PET-OMAD-S (machine-learned potential) gives Zr4Ir3PtGa2Al2 in Imm2 (remark: doubtful: the cell and its end members may not have kept one structure) an enthalpy of mixing ΔH_mix from the P-6m2 end members Zr2Pt2GaAl and Zr2Ir2GaAl of -10.02 meV/atom.